First-principles data

BaSr2RhO5 (Immm, No. 71)
functional: PBEsol
remark: doubtful
atomic volume: 14.7 A^3/atom

YCuAs2 (C2/m, No. 12), neutral oxygen interstitial, simulation box of 32 atoms
functional: r²SCAN
largest displacement magnitude among host-lattice atoms: 0.667 Å

PbSnPo2 (R-3m, No. 166), (11-20) slab, 9.2 Å thick layer
functional: PBEsol
CBM depth below vacuum: 4.09 eV

SbSeCl, iodine-on-chlorine substitution in a sheet, site fraction 1/12
functional: r²SCAN+D3(BJ)
remark: doubtful
ionization potential: 5.92 eV

Mg2AlBiO6 (R3)
functional: mBEEF
calculated largest energy gap near the Fermi level: 3.872 eV
calculated HOMO-LUMO gap: 2.046 eV

In4PAs2Sb (I-4, No. 82), neutral arsenic self-interstitial, simulation box of 32 atoms
functional: HSE06
remark: doubtful: the moment doesn't fit the electron count, so bands are partly filled on this k-mesh
calculated HOMO-LUMO gap: 0.000 eV
net spin magnetisation per cell: 0.750 Bohr magnetons
maximum local spin moment: 0.247 Bohr magnetons

Li3NbO4 (I4/mmm, No. 139), (100) slab, 4.1 Å thick layer
functional: PBEsol
CBM depth below vacuum: 2.49 eV

CdZn5SSe5 (P3m1, No. 156), neutral selenium vacancy (site 5 of 5), pure-element reservoirs, 36-atom supercell
functional: r²SCAN
E_f: 3.69 eV

Y3Sc2InN6 (C2/m, No. 12), (100) slab, 15.0 Å thick layer
functional: HSE12
calculated bandgap: 1.54 eV

Bi2Sb2S3Te3, neutral sulfur vacancy (next to 1 Bi and 2 Sb) in a sheet, simulation box of 20 atoms
functional: LDA
CBM depth below vacuum: 4.73 eV

Heusler NbRu2Al, lead-on-niobium substitution, site fraction 1/8
functional: PET-MAD-S 1.6 (machine-learned potential)
ΔE_sub: 2.75 eV

AgInSe2 (P3m1), (11-20) surface, 4.3 Å film
functional: PBEsol
ionization potential: 5.68 eV